HfZr in P-6m2
functional: DFT (LDA)
density of states within about 0.2 eV of the Fermi level: 0.935 states/eV per atom
mean Fermi velocity: 2.965 10⁵ m/s

W2SSe3 in Pmn21, neutral antisite sulfur on the tungsten sublattice (S_W) (next to 6 Se), 24-atom cell
functional: hybrid DFT (HSE06)
calculated widest gap near the Fermi level: 0.426 eV

ZrTiNb in P-6m2
functional: PET-OMAD-S (machine-learned potential)
volume: 18.6 Å³/atom

WMoTe4 in C2/m
functional: rev-vdW-DF2
remark: doubtful
mean electron effective mass: 0.47 m_e

Ta3B2 in P4/mbm, (100) surface, 9.3 Å film
functional: DFT (r2SCAN)
calculated band gap: 0.00 eV

Al2PAs(11-20) in P3m1, 9.8 Å film
functional: PBE+D4
remark: doubtful: it includes the strain energy of another functional's geometry
surface energy: 0.95 J/m2

TlBiS2 (thallium bismuth sulfide) in R-3m, (11-20) facet, 8.2 Å film
functional: PBE0@PBE
calculated band gap: 2.70 eV
experiment: bulk TlBiS2 (R-3m): band gap = 0.4 eV

MgCdSi2As4 in I-4, tellurium on the arsenic site (Te_As), 1 in 20
functional: DFT (PBE)
remark: doubtful: it includes the strain energy of another functional's geometry
substitution energy: 0.82 eV

Ag (silver), (111) facet, 21.5 Å film
functional: DFT (r2SCAN)
density of states within about 0.2 eV of the Fermi level: 0.279 states/eV per atom

ScAlN2(010) in Pmmn, 6.5 Å film
functional: DFT (PBEsol)
mean distance to the nearest neighbour: 2.076 Å
distance between the film's outermost nuclei: 4.399 Å
shortest distance between two atoms: 2.007 Å

Mo4S2AsTe5 in Cm, middle pair
functional: DFT (LDA)
remark: doubtful
net spin moment of the cell: 0.001 μB
largest spin moment on one atom: 0.000 μB

Ge3ZnO4 in Cmmm
functional: DFT (PBE)
volume: 12.6 Å³/atom

GaAl4P3Sb2(11-20) in R3m, 8.1 Å film
functional: DFT (PBE)
electron affinity: 4.31 eV

Ta2VC3 in I4/mmm, (110) surface, 8.8 Å film
functional: PET-MAD-S 1.6 (machine-learned potential)
surface energy: 1.52 J/m2

Heusler MnFe2Al in Fm-3m, zinc on the iron site (Zn_Fe), 1 in 16
functional: DFT (r2SCAN)
remark: not the ground state; doubtful
substitution energy: -0.25 eV

Sn5S7Se3 in Cm
functional: PBE+D3(BJ)
formation energy: -0.48 eV/atom